Simulation summary

Within MACE-MPA-0 (machine-learned potential), tetragonal Al8MnLa2 (space group P4/mmm, No. 123) (remark: without LO-TO splitting) is found to have a highest phonon wavenumber at q = 0 (without LO–TO splitting) of 304 1/cm.
ZrCoAs (space group F-43m) was studied in WC, where its harmonic mean of the directional hole effective masses equals 1.214 m0.
Cu2MnSnTe4 (space group I-42m) was studied in RPBE, where its electronic DOS in a window of about ±0.2 eV centered on the Fermi energy equals 0.260 states/eV per atom, its spin polarisation near the Fermi level equals -0.66 % and its maximum spin magnetic moment on a single atom equals 3.876 Bohr magnetons.
rhombohedral ZrSi5N8 (space group R-3m, No. 166) was studied in DFT (PBEsol), where its harmonic mean of the directional hole effective masses equals 0.630 m0, its Voigt–Reuss–Hill shear modulus equals 182.5 GPa, its Hill Young's modulus E_H equals 443.8 GPa, its second-order elastic constant C11 equals 540.5 GPa and its second-order elastic constant C12 equals 140.5 GPa.
Within DFT (PBE), Al2AsBi (space group P3m1) is found to have a bulk elastic modulus of 49 GPa.
monoclinic PtPdGeSi (space group Pm, No. 6) ((100)-plane biaxial strain: -4.5%) was studied in DFT (PBE), where its longest Si–X distance (X = first-shell neighbor) equals 2.998 Å and its strain along the (100) plane normal equals 5.622 %.
Within DFT (PBE), orthorhombic Cr3NiC4 (space group Pmmm, No. 47) is found to have a calculated band gap of 0.00 eV.
monoclinic Cu5Pt (space group C2/m, No. 12) was studied in DFT (PBE), where its mean atomic volume equals 12.7 Å³ per atom.
gamma-MoC (space group P-6m2) (at 9 GPa) was studied in RPBE, where its lowest optical phonon frequency at Γ (imaginary shown as negative) equals 545.8 1/cm.
C15 Ru2Th was studied in r2SCAN meta-GGA, where its electronic DOS in a window of about ±0.2 eV centered on the Fermi energy equals 1.185 states/eV per atom, its Voigt–Reuss–Hill shear modulus equals 8.75 GPa, its Hill Young's modulus E_H equals 25.83 GPa, its second-order elastic constant C11 equals 189.4 GPa, its second-order elastic constant C12 equals 179.2 GPa and its second-order elastic constant C44 equals 12.48 GPa.
Within PET-OMat-S (machine-learned potential), tetragonal Sn2PbCaO6 (space group P4/mmm, No. 123) (under 20 GPa pressure) is found to have a mean atomic volume of 12.4 Å³ per atom.
Within DFT (PBEsol), monoclinic Bi2Sn2Ni3 (space group Cm, No. 8) is found to have an enthalpy of formation of -0.14 eV per atom.
Within r2SCAN meta-GGA, KFeW2O8 (space group P-3m1) is found to have a maximum spin magnetic moment on a single atom of 4.200 Bohr magnetons.
Within DFT-LDA, monoclinic MnCdS2 (space group Cm, No. 8) (-2.4% strain along the [010] axis, no transverse cell relaxation) is found to have a net spin moment of 0.00 μB per atom.
Within DFT-LDA, α-Mg3Sb2 (remark: doubtful: the gap is so narrow that the bands may be crossed or inverted) is found to have a calculated direct band gap of 0.978 eV.
Within PET-MAD-S 1.6 (machine-learned potential), cubic AuPt (space group Pm-3m, No. 221) is found to have an enthalpy of formation of 0.12 eV per atom.
tetragonal CdKSb (space group P4/nmm, No. 129) (-1.5% axial strain in the [110] direction) was studied in DFT (PBEsol), where its mean atomic volume equals 30.9 Å³ per atom.
Within HSEsol, MgCd3S4 (space group Amm2) (-4.5% uniaxial strain along [001]) is found to have a calculated direct band gap of 2.310 eV.
orthorhombic BiInF4 (space group Cmmm, No. 65) was studied in RPBE, where its calculated direct band gap equals 1.666 eV.
monoclinic Al2InN3 (space group Cm, No. 8) ((010)-plane biaxial strain: +2.4%) was studied in DFT (PBE), where its cell parameter a equals 12.35 Å, its cell parameter along the b axis equals 3.209 Å, its length of lattice vector c equals 7.930 Å, its crystal density equals 4.602 g/cc, its mean distance to the closest neighbouring atom equals 1.964 Å and its minimum distance from N to its nearest neighbors equals 1.885 Å.
rhombohedral AuNi (space group R-3m, No. 166) ((0001)-plane biaxial strain: -1%) was studied in DFT (PBE), where its electronic DOS in a window of about ±0.2 eV centered on the Fermi energy equals 1.247 states/eV per atom, its mean magnitude of the group velocity on the Fermi surface equals 2.932 10⁵ m/s, its spin polarisation near the Fermi level equals -65.69 %, its maximum spin magnetic moment on a single atom equals 0.426 Bohr magnetons, its energy relative to the unstrained structure equals 2.102 meV per atom and its average in-plane stress (σ_xx + σ_yy)/2 (tensile > 0) equals -2.623 GPa.
Na2Bi2SO3 (space group Imm2) (at 1 GPa) was studied in DFT (PBE), where its cell parameter a equals 4.700 Å, its cell parameter along the b axis equals 4.772 Å, its length of lattice vector c equals 14.33 Å, its crystal density equals 5.623 g/cc, its mean distance to the closest neighbouring atom equals 2.353 Å and its longest Bi–X distance (X = first-shell neighbor) equals 2.397 Å.
hexagonal RuTaN2 (space group P-6, No. 174) (under 6 GPa pressure) was studied in DFT (PBE), where its volume strain ε_V equals -1.953 %.
Within HSE06@PBE, monoclinic Na2CO3 (+1% axial strain in the [001] direction) is found to have a calculated band gap of 5.86 eV.
LaYGa2O6 (space group P3m1) was studied in MACE-MPA-0 (machine-learned potential) (remark: without LO-TO splitting), where its highest phonon wavenumber at q = 0 (without LO–TO splitting) equals 561 1/cm.
Within PET-OMAD-S (machine-learned potential), CaCu5-type Cu5Sr (space group P6/mmm, No. 191) ((0001)-plane biaxial strain: -3%) is found to have an energy relative to the unstrained structure of 12.74 meV per atom and an average in-plane stress (σ_xx + σ_yy)/2 (tensile > 0) of -4.583 GPa.
orthorhombic GeSiO4 (space group Cmmm, No. 65) (+2% axial strain in the [100] direction) was studied in rigid-ion Morse (force field), where its mean atomic volume equals 9.0 Å³ per atom.
Within MACE-MPA-0+D3(BJ) (machine-learned potential), BiSbTe2 (space group P3m1) is found to have a lowest optical phonon frequency at Γ (imaginary shown as negative) of 21.39 1/cm.
Within PET-OMat-S (machine-learned potential), monoclinic GeSn2N4 (space group P21/m, No. 11) (-1.5% axial strain in the [001] direction) is found to have an energy relative to the unstrained structure of 1.311 meV per atom and a σ_uniaxial (tensile > 0) of -1.756 GPa.
trigonal NiPd2Co (space group P3m1, No. 156) was studied in DFT (PBEsol), where its mean atomic volume equals 12.7 Å³ per atom.
Within r2SCAN+rVV10, an isolated sheet of CdSeMoO6 is found to have a calculated band gap of 3.75 eV.
orthorhombic GeSi2 (space group Imm2, No. 44) ((001)-plane biaxial strain: +0.8%) was studied in HSE06@PBE, where its calculated direct band gap equals 1.621 eV.